r2SCAN predicts that Ca2ZnAl (Amm2) has a resistivity–mean free path product along the worst axis of 34.1 ×10⁻¹⁶ Ω m².
r²SCAN + spin-orbit coupling predicts that cubic IrAsTe (#198) has a VB spin splitting of 80 meV, a spin splitting ΔCB of 0.00 meV and a conduction-band spin-splitting coefficient α of 0.05 eV Å.
r2SCAN gives monoclinic PtMg3Y (#11) an ε′(633 nm) of -9.9 and an imaginary part of the relative permittivity at 633 nm of 18.
r²SCAN+rVV10 predicts that Ca6N2Te3 (I4/mmm) has a mh (∥ ab) of 0.74 mₑ and a mh* (∥ c) of 6.1 mₑ.
r²SCAN+U predicts that monoclinic Ti2CrBa3O9 (#12) has a single-crystal elastic constant C44 of 108 GPa, a single-crystal elastic constant C55 of 108 GPa, a single-crystal elastic constant C66 of 120 GPa, a single-crystal elastic constant C15 of 18.7 GPa, a single-crystal elastic constant C25 of -16.9 GPa and a single-crystal elastic constant C35 of 1.5 GPa.
r2SCAN gives Sr3GaSn3 (C2/m) a V/N of 32 Å³ per atom.
r2SCAN gives Pt12AgGa3 (P4/mmm) a heat of formation of -0.3 eV atom⁻¹.
r2SCAN gives rhombohedral YCe3La4N8 (#166) an average atomic basin volume of lanthanum from Bader analysis of 19.9 Å³, an average atomic basin volume of cerium from Bader analysis of 17.8 Å³, an average atomic basin volume of yttrium from Bader analysis of 13.9 Å³ and an average atomic basin volume of nitrogen from Bader analysis of 15.8 Å³.